Simulation summary

| formula | space group | case | functional | remark | result |
|---|---|---|---|---|---|
| wurtzite GaN | - | scandium-on-gallium substitution next to a manganese-on-gallium substitution (Sc_Ga–Mn_Ga), q = 0, S = 2, approx. Cs point group | r2SCAN on HSE06 geometries | - | total spin population on the Ga atoms 0.12 electrons; total spin population on the Mn atoms 3.69 electrons; total spin population on the N atoms 0.18 electrons; total spin population on the Sc atoms 0.01 electrons |
| reaction Si2H6* → 2 SiH3* on Si-terminated IrSi(011) (axes b < a < c) precovered with 2.5 CH2CHCH2 per nm² | - | cell cross-section 1.57 nm^2 | rev-vdW-DF2 | not checked against measurements; it may split as it lands | ΔrE for separately adsorbed species -2.98 eV |
| N substituting for O near the a-Al2O3/a-InGaZn4O7 interface | - | 0.8 Å into the amorphous Al2O3 from interface 1, at a site bonded to 2 Al + 1 Zn, Fermi level at the VBM of amorphous InGaZn4O7, against N2 molecules and O2 molecules | HSE | one site in one model; not checked against measurements | formation energy for a defect charge of +1 4.43 eV; formation energy for a defect charge of 0 4.87 eV; formation energy for a defect charge of -1 7.09 eV |
| zinc-blende Si0.5Ge0.5 | - | zinc-on-silicon substitution (Zn_Si), an ordered alloy, charge 0, spin 1, about C3v symmetry, nucleus: Zn with 4 Ge at 2.37 to 2.46 Å, part of the defect, 2.46 Å from the atom with the most spin | r2SCAN on HSE06 geometries | probably depends on the cell's size | Voronoi spin population of the atom 0.133 electrons |
| alpha-quartz SiO2 | P3221, no. 154 | zirconium-on-silicon substitution next to a gallium-on-silicon substitution (Zr_Si–Ga_Si), μ_tot(q = +1) = 2 μB, μ_tot(q = 0) = 1 μB, q = 0 in a metastable atomic configuration | r²SCAN | it has rearranged away from the named sites; the same atoms are lower as another defect; the carrier changes its orbital on the way; one vibration describes it poorly; one charge would lose its carrier to a band; from an extrapolated curve; such barriers missed their lab check, and real ones can be far lower | Marcus activation energy for hole capture by the defect in charge state 0 0.76 eV |
| TiSi2 | Fddd | P on Si's site near Si on Ti's site, with a the shortest axis and c the longest | PBEsol + defect scattering theory | not checked against measurements; another form has nearly the same energy | Δρ0,avg/c in the dilute limit 26.1 μΩ cm per at.% |
| β-Si3N4(0001) with surface group densities of 6.0 nm⁻² for NH2 and 6.0 nm⁻² for NH | - | etch step (*N)2(*NH)Ge(NH2) + HCl(g) → (*N)2(*NH)GeCl + NH3(g) (HCl replacing NH2; Ge in place of the reacting Si atom), supercell cross-section 1.50 nm² | RPBE//r2SCAN+rVV10 | not checked against measurements; a proton is already shared or passed in the adsorbed state | adsorption energy E_ads before reaction (negative = exothermic) -0.52 eV |
| pristine AlN(10-10) | - | Si atom (in C5H16NSi2; bonded to N and 2 C, and to N of the surface) of reacted SiMe3(NHSiMe3) (split into C5H16NSi2 (on Al and N) and CH3 (on Al)), coverage = 0.59/nm2 | HSE06 ΔSCF on r2SCAN+rVV10 geometries | not checked against measurements; other products may be lower | Si 2p3/2 binding energy shift referenced to Si bonded to N and 3 C in gaseous SiMe3(NHSiMe3) 0.36 eV |
| product complex of the gas-phase silylation Cu(iPr-amd) + SiH2Cl2 → Cu(SiHCl2) + HiPr-amd | - | singlet; HiPr-amd: N,N'-diisopropylacetamidine, iPr-amd: N,N'-diisopropylacetamidinate | PBE0-D3(BJ)//ωB97X-D3(BJ) | not checked against measurements | enthalpy relative to the separated reactants at 298 K -201.2 kJ mol⁻¹ |
| polar orthorhombic (Pca21) Hf0.5Zr0.5O2 with Sr on 6.25% of the cation sites and compensating vacancies on 3.12% of the O sites | - | clamped to the polar phase's (111) plane at -2% biaxial strain, in its own lowest orientation, one quasi-random Hf15Zr15Sr2O62 cell | r2SCAN+rVV10 | not checked against measurements | minimum pseudocubic lattice parameter 5.021 Å; pseudocubic lattice parameter bpc, with apc ≤ bpc ≤ cpc 5.091 Å; longest pseudocubic lattice parameter 5.234 Å |
| V-doped 2H-WS2 (P63/mmc) with 3.12% of W sites substituted (5.7×10²⁰ cm⁻³) | - | layered bulk crystal, periodic neutral dopants, pristine r2SCAN+rVV10 cell, no SOC | TASK on r2SCAN+rVV10 geometries | the same calculation in HSE06 missed its lab check | theoretical ΔEg (undoped host, same hole density, jellium background) 0.004 eV; conductivity effective mass of the undoped host with an equal hole concentration in jellium 0.740 mₑ; bare plasma energy of the undoped host with the same number of holes in jellium 1.03 eV |
| surface reaction H2O2(ads) → 2 OH(ads) on Ir(111) with CH2CHCH2 preadsorbed at a coverage of 2.9 nm⁻² | - | cell cross-section 1.03 nm^2 | RPBE//rev-vdW-DF2 | any barrier to entering the layer is left out | transition-state energy referenced to the vapor-phase reactant 0.46 eV |
| Sn(SO4)(OH)(H2O)2⁻ (aq) | - | distorted seesaw, singlet, ligand bound by 1 sulfuryl O; ligand, in any protonation state: sulfate | B3LYP-D4/C-PCM with no outer waters | - | max. harmonic vib. freq. 3800 cm^-1 |
| Os1 Si1 | Pm-3m, no. 221 | silicon vacancy defect next to nitrogen at an interstitial site (Vac_Si–N_i) | RPBE + defect scattering theory | not checked against measurements; spin-orbit coupling would change it | residual resistivity increase per at.% of defects, dilute limit 15.5 μΩ cm per at.% |
| diamond (Fd-3m) with In on 1.56% of the C sites (2.8×10²¹ cm⁻³) | - | periodic array of neutral dopants, at the undoped r2SCAN lattice, no spin-orbit coupling | LAK on r2SCAN geometries | not checked against measurements; the valence band edge is ill-defined | theoretical first moment of the majority-spin In p-derived in-gap band, measured from the VBM 0.44 eV; theoretical lower band edge of the majority-spin In p defect band within the gap, above EV 0.05 eV; theoretical top of the majority-spin In p level in the gap above the valence band edge 0.80 eV; majority-spin In p gap-state occupancy 100 %; In projection of the majority-spin In p-like in-gap band 27 % |
| interstitial oxygen near the interfaces of SiO2 on the polar basal faces of 4H-SiC | - | 3.1 Å into the amorphous SiO2 from interface 1, the Si face, (0001), of 4H-SiC against SiO2, bonded to 1 O + 1 Si at charge 0, bonded to 2 Si at charge -2, Fermi level at the VBM of 4H-SiC, against O2 molecules | HSE | one site in one model; not checked against measurements | formation energy for a defect charge of 0 1.92 eV; formation energy for a defect charge of -1 3.57 eV; formation energy for a defect charge of -2 4.72 eV |